First-principles data

Calculations on a free-standing (100) film of 6 cation layers cut from polar orthorhombic (Pca21) ZrO2 (polar axis c, 1×2 cell, bare, doped with 1 Al for Zr and 1 F for O per 51 Å² cell, dopants in the second cation layer) with one-shot HSE06 on r2SCAN+rVV10 orbitals and geometries (remark: the same calculation in r2SCAN+rVV10 missed its lab check; the doped film is only metastable with the dopants in the middle) yield an Al segregation energy ΔE_seg (mid-film reference, negative when energetically preferred) of -0.639 eV per Al.